First-principles data

compound & symmetry & system & theory & remark & result \\
\hline
CrTaNbC3 & P3m1 & - & DFT (PBE) & - & net magnetic moment 0.28 μB/atom \\
platinum gold aluminum phosphide (Pt$_{10}$AuAlP$_{2}$) & Pmmm, orthorhombic & under biaxial strain of +1.5% in the (001) plane & DFT (PBE) & doubtful & density of states within about 0.4 eV of the Fermi level 0.448 states/eV per atom \\
potassium bismuth titanium oxide (KBiTi$_{2}$O$_{6}$) & P4/mmm, tetragonal & at a pressure of 10 GPa & DFT (PBEsol) & - & change in volume -4.675 % \\
ordered CoGe$_{0.5}$Si$_{0.5}$ & Pmn2$_{1}$, orthorhombic & - & DFT (PBE) & - & density of states within about 0.2 eV of the Fermi level 0.528 states/eV per atom; spin polarisation near the Fermi level -24.13 %; largest spin moment on one atom 0.368 μB \\
AlBN$_{2}$ & P$\bar{4}$m2, tetragonal & under biaxial strain of +2% in the (100) plane & PET-OMAD-S+D3(BJ) (machine-learned potential) & - & energy relative to the unstrained cell 12.93 meV/atom; mean in-plane stress, positive in tension 12.55 GPa \\
intermetallic CuAl$_{3}$ & Cmmm, orthorhombic & - & DFT (PBE) & - & transverse speed of sound in a polycrystal 3.181 km/s; elastic Debye temperature 427.9 K \\
CdHgSTe & P3m1, trigonal & +1.2% [0001] uniaxial strain & DFT (PBEsol) & - & lattice constant a 4.339 Å; lattice constant c 7.254 Å; density 6.638 g/cm³; mean distance to the nearest neighbour 2.618 Å; shortest distance from Te to its first shell of neighbours 2.769 Å; longest distance from Te to its first shell of neighbours 2.828 Å \\
Ca2SeSO6 & #31 & +3.6% biaxial strain in the (001) plane & DFT (PBE) & - & energy relative to the unstrained cell 6.600 meV/atom; mean in-plane stress, positive in tension 2.059 GPa \\
CuAu & P4/mmm & on the lattice of CuIn & DFT (PBEsol) & doubtful & mean Fermi velocity 8.923 10⁵ m/s \\
lanthanum tantalate (LaTaO$_{4}$) & I$\bar{4}$m2, tetragonal & -0.5% [110] uniaxial strain & optB88-vdW & - & calculated smallest direct gap 2.899 eV \\
intermetallic Nb$_{3}$Mo$_{3}$Al$_{2}$ & Pmm2, orthorhombic & +0.8% [100] uniaxial strain & DFT (PBEsol) & - & density of states within about 0.2 eV of the Fermi level 0.910 states/eV per atom; energy relative to the unstrained cell 0.869 meV/atom; uniaxial stress, positive in tension 2.332 GPa \\
lanthanum orthoantimonate (LaSbO$_{4}$) & Cmc2$_{1}$, orthorhombic & - & DFT-LDA & doubtful & hole mass (harmonic mean over directions) 2.215 m_e \\